Simulation summary

gas-phase reaction Si(CH3)3(N(CH3)2) → Si(CH3)3(N(CH2)(CH3)) + H
functional: ωB97M-V//PBE0-D3(BJ)
remark: not checked against measurements
reaction enthalpy at 298 K: 375.9 kJ/mol